| compound | theory | remark | result |
|---|---|---|---|
| P63/mmc MgMoN2(10-12)/P-4m2 Ga2AsP(100) [zincblende (110)] interface | r2SCAN+rVV10 | - | work of separation W_sep 1.42 J/m²; closest atomic contact across the interface 1.64 Å; interface dipole 0.440 eV |
| F-43m GaP(110)/R-3m RbDyO2(10-14) interface | r2SCAN+rVV10 | - | work of separation W_sep 0.674 J/m²; closest atomic contact across the interface 1.92 Å; interface dipole 3.17 eV |
| Cu(111)/La2O3(0001) | r2SCAN+rVV10 | this method failed a lab check: a work of adhesion's change between two substrates | work of separation W_sep 1.00 J/m²; work of adhesion (capped at twice the metal surface energy) 0.997 J/m²; Young–Dupré contact angle 118 degrees |
| P3112 V6C5(0001)/Fm-3m CsH(110) interface, lattice match 2 | r2SCAN+rVV10 | this method failed a lab check: work of separation | work of separation W_sep 1.61 J/m² |